- amorphous InGaZnO4 (cooled at 270 K/ps), O atom (neighbours Zn at 2.00 Å (which has 4 O), In at 2.04 Å (5 O), Ga at 2.04 Å (5 O), In at 2.33 Å (5 O); 2.92 Å from the defect) at an O vacancy (charge 0; the missing O was bonded to 2 In and 2 Zn; nearest metals Zn at 1.7 Å, In at 1.9 Å, In at 2.1 Å, Zn at 2.6 Å and Zn at 3.2 Å), 1 eV broadening, energy scale calibrated to ZnO's measured peak: r2SCAN with half a core hole (remark: not checked against measurements; a learned potential made the glass) oxygen K-edge photoabsorption cross section at peak 1 of 4 0.63 Mb, maximum cross-section σ_max of O K-edge absorption peak 2 of 4 0.67 Mb, O K-edge NEXAFS cross section at the 3rd of 4 maxima 1.23 Mb, O K-edge XAS intensity at the top of peak 4 of 4 (as a cross section) 0.51 Mb